DFT (r2SCAN) predicts that Mg₂La₃Au₃Sn(010) surface [Amm2, orthorhombic] (6.5 Å thin film) has a surface energy γ of 1.1 J/m².
SevenNet-l3i5 (machine-learned potential) gives Ruddlesden-Popper Rb₃Cd₂Cl₇ a mean atomic volume of 31 Å³ per atom.
DFT (r2SCAN) predicts that a neutral Si-on-Pt antisite (Si_Pt) (10-fold site) in Ca₂Pt₆Si₃ [P31m, trigonal] (33 atoms/cell) has a density of states within about 0.4 eV of the Fermi energy of 0.399 states/eV per atom.
hybrid DFT (HSE06) gives TaNbS₅ [C2, monoclinic] (remark: doubtful: it includes the strain energy of another functional's geometry) an alloy formation enthalpy from the C2/c parent compounds Ta₂S₅ and Nb₂S₅ of 1.314 meV atom⁻¹.
AM05 predicts that Y₃C₂(112̄0) surface [R3̄m, rhombohedral] (3.6 Å thin film) (remark: doubtful: it includes the strain energy of another functional's geometry) has a surface energy γ of 1.3 J/m².
DFT (r2SCAN) gives double perovskite Ca₂FeOsO₆ [P2₁/c, monoclinic] (remark: doubtful: the moment doesn't fit the electron count, so bands are partly filled on this k-mesh) a max. atomic spin moment ms of 4.071 μ_B.
hybrid DFT (HSE06) gives a sheet of MnNb2S6 [C2/m] (2 layers) (remark: not the ground state) a magnetic moment of 0.3 Bohr magnetons per atom.
RS-DDH gives a neutral As-on-P antisite in AsP3 [R3] (36-atom cell) a calculated widest gap in the density of states around EF of 1.552 eV and a calculated E_gap (HOMO-LUMO) of 1.552 eV.